Calculated properties

| crystal | symmetry | case | method | remark | net moment [μB per atom] |
|---|---|---|---|---|---|
| WDyO₄ | Cmmm | - | PBEsol+U | - | 0.67 |
| Mn₂BeO₃ | Imm2 | - | r2SCAN | not the ground state | 1.67 |
| Al₃Co₄Ge | P4/mmm | - | PBEsol+SOC | - | 0.15 |
| Co₅AlTa₂ | C222 | - | OFR2 | - | 0.31 |
| Au₂Ti | I4/mmm | - | TM | - | 0.14 |
| CoNiSe₂ | R3̄m | - | r2SCAN | - | 0.19 |
| α-AuO₂F₆ | - | at 3 GPa | B3LYP | - | 0.11 |
| MnAl (manganese aluminum) | Pm3̄m | +0.8% biaxial strain in the (110) plane | r2SCAN+SOC | - | 1.67 |
| AgReF₆ | R3̄ | - | OFR2 | - | 0.25 |
| MoBr₃ (molybdenum tribromide) | R3̄c | - | r2SCAN | not the ground state; doubtful: two programs disagree under PBEsol | 0.75 |
| CoGe₂ (cobalt digermanide) | Fm3̄m | on the lattice of CoSi2 | r2SCAN | - | 0.00 |
| MnFe2ZnN | P4/mmm | - | r2SCAN | - | 1.62 |